Calculated properties

* CoP [I41md]: CHGNet 0.3.0 (machine-learned potential) (remark: doubtful: it relaxed to a cell whose proportions differ from the given one's by over 8%; without LO-TO splitting) highest Γ-point phonon frequency 341 cm-1
* CuLi [Pm-3m], on the lattice of PdLi: LDA (remark: without LO-TO splitting) highest Γ-point phonon frequency 385 cm-1
* HgZnSi2P4 [I-4]: r2SCAN (remark: without LO-TO splitting) highest Γ-point phonon frequency 492 cm-1
* AgY2AsTe2 [I-4m2], on the lattice of AgIn2AsTe2: PET-MAD-S 1.6 (machine-learned potential) (remark: without LO-TO splitting) highest Γ-point phonon frequency 237 cm-1